* orthorhombic KTlBr4 (Pnma, #62), (210) surface plane: r²SCAN+rVV10 (remark: perhaps lowered by a distortion) surface formation energy 0.1 J/m2
* cubic zirconia, (211) surface plane: r²SCAN surface formation energy 1.4 J/m2; vs lab value: ZrO2 (amorphous): mean surface energy = 0.7 J/m² (surface enthalpy, derived from experimental data)
* trigonal TiCr3Al2 (P-3m1, #164), (11-21) surface plane: r²SCAN surface formation energy 2.0 J/m2
* hexagonal CoTe (cobalt(II) telluride) (P63/mmc, #194), (10-11) surface plane: r²SCAN surface formation energy 0.5 J/m2
* MnFeO3 (R3), (10-14) surface: r²SCAN surface formation energy 1.0 J/m2
* tetragonal CsMoO3F (P-421m, #113), (100) surface plane: GGA-PBEsol (remark: may be polar) surface formation energy 0.8 J/m2
* tetragonal Ag4TeO5 (I-4m2, #119), (110) surface plane: r²SCAN surface formation energy 0.6 J/m2
* cubic Ca3Fe4Sn13 (Pm-3n, #223), (110) surface plane: r²SCAN surface formation energy 0.7 J/m2
* orthorhombic CdMnGeO4 (Pnma, #62), (100) surface plane, alternate slab termination: r²SCAN+U+rVV10 surface formation energy 1.6 J/m2
* trigonal BaSn2S2 (P-3m1, #164), (10-10) surface plane: r²SCAN+rVV10 (remark: perhaps lowered by a distortion) surface formation energy 0.5 J/m2
* LaScCo2C2 (P-4m2), (001) surface, no spin: GGA-PBEsol surface formation energy 1.6 J/m2
* monoclinic SbO(AsO4) (C2/c, #15), (22-1) surface plane: r²SCAN surface formation energy 1.0 J/m2
* hexagonal CoNi6Ga (P-6m2, #187), (10-11) surface plane: r²SCAN surface formation energy 2.1 J/m2
* monoclinic Nd2CuAlO6 (P21/c, #14), (111) surface plane: r²SCAN surface formation energy 1.4 J/m2
* monoclinic Tl2Ge2S5 (C2/c, #15), (100) surface plane: r²SCAN surface formation energy 0.1 J/m2
* cubic V3Tc4Mn (Im-3m, #229), (321) surface plane: r²SCAN+rVV10 surface formation energy 3.5 J/m2